[r²SCAN with HSE06 band edges] 21R-SiC (R3m), C vacancy, site 3a at 0 0 0.13: (1+/2+) CTL above the VBM = 1.72 eV, (1+/2+) CTL below the CBM = 1.01 eV, (0/1+) CTL above the VBM = 2.08 eV, (0/1+) CTL below the CBM = 0.66 eV
[r²SCAN+rVV10 with HSE06 band edges] GaSe2 (P1), As on Se's site, site 1a at 0.5 0.89 0.24: (1-/0) CTL above the VBM = 0.15 eV, (1-/0) CTL below the CBM = 1.45 eV
[r²SCAN+rVV10 with HSE06 band edges] ScSiSe3 (R-3, #148), Br substitutional on Se: (0/1+) CTL above the VBM = 1.92 eV, (0/1+) CTL below the CBM = 0.11 eV
[r²SCAN with HSE06 band edges] lithium palladium oxide Li2PdO2 (Immm, #71), Pd interstitial: (2-/1-) CTL above the VBM = 2.81 eV, (2-/1-) CTL below the CBM = 0.39 eV